Calculated properties

## Zr2MoWN4 in P-6m2, SL with (m, n) = (2, 2)
PBE results
formation energy: -0.84 eV/atom

## PdPtGeSi in Pm, SL with (m, n) = (1, 1)
PET-OMAD-S (machine-learned potential) results
elastic Debye temperature: 309.0 K

## HgZnSeS in R3m, 1 + 1 superlattice
Stillinger-Weber (force field) results
elastic constant C44: 25.22 GPa
highest zone-centre vibration of the computed cell: 425.2 cm⁻¹
Poisson's ratio (Hill average): 0.334
longitudinal speed of sound in a polycrystal: 3.943 km/s
transverse speed of sound in a polycrystal: 1.967 km/s
elastic Debye temperature: 228.5 K

## gallium(II) selenide, two-dimensional structure, 2L, θ = 180°, Se atop Se
HSE06@PBE results
theoretical smallest direct gap: 2.473 eV

## WMoSe2S2 in P-6m2, SL with (m, n) = (2, 2)
rev-vdW-DF2 results
elastic constant C44: 14.82 GPa
highest zone-centre vibration of the computed cell: 416.4 cm⁻¹
Poisson's ratio (Hill average): 0.217

## HfZrSeSTe2 in Pm, 1 + 1 superlattice
LDA results
formation energy: -1.25 eV/atom

## NbWGeSi3 in Cm
r2SCAN results
density of states within about 0.4 eV of the Fermi level: 0.244 states/eV per atom

## HgGeSe2, two-dimensional structure, 2L, θ = 180°, Se atop Se
rev-vdW-DF2 results
lattice constant a: 4.137 Å
mean distance to the nearest neighbour: 2.624 Å
height between the outermost atoms: 13.22 Å
spacing of the two layers' centres: 8.381 Å